Simulation summary

Crystal, Symmetry, Theory, High-frequency relative permittivity, Frequency of the lowest-lying optic mode at the zone centre [cm^-1], max. Gamma-point phonon frequency (incl. LO/TO splitting) [cm^-1]
orthorhombic Al2YLuO6, Pmn21, DFT-r2SCAN, 3.83, 105, 762